At the r2SCAN+rVV10 level, a surface Co atom (bonded to 7 Si, and to C of the adsorbate; 0.3 Å below the adsorbate-free surface's top heavy atom) beside reacted COS (split into CO (on Co) and S (on Co and Si)) on clean Si-Co-Si trilayer-terminated CoSi2(111) (at a coverage of 0.91/nm²) (remark: other products may be lower) shows a length of the shortest cobalt–silicon bond of 2.31 Å, a Co-Si bond length (max) of 2.60 Å and a length of the Co-C bond to the adsorbed species of 1.74 Å.